First-principles data

With HSE06, we obtain for AuSi4Sb2 [C2/m] (+2% biaxial strain in the (001) plane) a density of states N(E) averaged over approximately EF ± 0.2 eV of 0.270 states/eV per atom, a strain energy of 8.574 meV per atom and a direction-averaged in-plane stress σip (positive for tension) of 3.003 GPa.
Calculations on GeBi2Te4 [R-3m] (R-3m order with 20% unlike pairs) with r2SCAN+rVV10 yield a ΔE relative to the R-3m ordered structure (40% unlike pairs) of 14.69 meV per atom.
Calculations on Mg2Zn2STe3 [R3m] with GAM yield a theoretical minimum vertical band gap of 0.608 eV.
With rVV10, we obtain for CO2 [P4_2/mnm] a shear modulus (VRH average) of 4.58 GPa, an E_Hill of 11.92 GPa, an elastic tensor component C11 of 11.41 GPa, an elastic tensor component C12 of 8.76 GPa and an elastic tensor component C13 of 8.86 GPa. Experimentally, CO2 (solid, Pa-3) has a Young's modulus of 13.12 GPa (80 K).
Calculations on Mg2MoSe5 [Cmcm] (at 15 GPa) with BEEF-vdW yield a density of states N(E) averaged over approximately EF ± 0.4 eV of 0.492 states/eV per atom.
Calculations on Rb2MgH4 [I4/mmm] with BEEF-vdW yield a ΔEf of -0.25 eV atom⁻¹.
With LDA, we obtain for Rb2O8IBr [I-4m2] a theoretical VBM–CBM gap of 2.61 eV.
Calculations on CsLaS2 [P6_3/mmc] with HSE12s yield a theoretical VBM–CBM gap of 3.36 eV.
With PBEsol+DMFT, we obtain for C2CuN2Se2 [C2/m] (at 1 GPa) a maximum long-time d-shell magnetic moment in the paramagnetic phase of 0.046 Bohr magnetons, a largest instantaneous d-shell magnetic moment of 0.420 Bohr magnetons and a QP mass enhancement of 1.017.
With MACE-MPA-0 (machine-learned potential), we obtain for CaCdPH [P6_3mc] a bulk modulus B of 51 GPa.
With PBEsol, we obtain for CoNi2CuSn4 [P3m1] a density of states N(E) averaged over approximately EF ± 0.2 eV of 0.585 states/eV per atom.
With HSE06, we obtain for MgHg3Se4 [Pc] (+1% uniaxial strain along [001]) a theoretical minimum vertical band gap of 0.593 eV.
With r2SCAN, we obtain for Ba2AlGeP [P21/m] a mean atomic volume of 32.9 Å3/atom.
With r2SCAN, we obtain for Sc4Sb2PS [P4/mmm] (on the lattice of Sc4Sb2PSe) a density of states N(E) averaged over approximately EF ± 0.2 eV of 0.277 states/eV per atom.
Calculations on CdCu2I4 [I-42m] with MACE-MPA-0+D3(BJ) (machine-learned potential) yield a min. optical phonon freq. at Γ (imag. as negative) of 40.03 cm-1.
With PBEsol, we obtain for RuCo8 [I4/mmm] a density of states N(E) averaged over approximately EF ± 0.2 eV of 1.322 states/eV per atom, a degree of spin polarisation around EF of -40.49 % and a highest spin moment of any atom of 1.706 Bohr magnetons.
With HSE06, we obtain for AgHg2InSe2S2 [P1] a theoretical VBM–CBM gap of 0.67 eV.
With PBEsol, we obtain for Cs2CaClI3 [Immm] an average electron effective mass of 0.33 mₑ.
With r2SCAN, we obtain for InGaAl2P2SbAs [Cm] (-1% biaxial strain in the (010) plane) a maximum first-shell Ga–neighbour separation r_max of 2.568 angstrom and an out-of-plane strain normal to (010) of 0.640 %.
With PET-MAD-S 1.6 (machine-learned potential), we obtain for Sc2Au2Cd3 [C2/m] a mean atomic volume of 20.6 Å3/atom.
Calculations on Zr4Se3S [C2] with GFN1-xTB (tight binding) yield a mean atomic volume of 21.5 Å3/atom.
Calculations on Hg5STe4 [Imm2] with Hartree-Fock yield a theoretical minimum vertical band gap of 5.229 eV.
With HSE06, we obtain for LaTlSeTe [R3m] a bulk modulus B of 30 GPa.
Calculations on C2HgN2O2 [Cmce] with G0W0+BSE yield a ground-state direct-exciton binding energy of 1.806 eV, a first bright exciton energy EX of 5.723 eV and a n_BSE(589 nm) of 1.790.